Simulation summary

[HSE06] SnGe [R3̄m, #166], (0001)-plane biaxial strain: +2%, cell clamped out of plane: average DOS within approximately ±0.2 eV of the Fermi level = 0.096 states/eV per atom
[PBEsol] NiLa₃O [Pm3̄m, #221]: formation energy from the elements = -1.0 eV atom⁻¹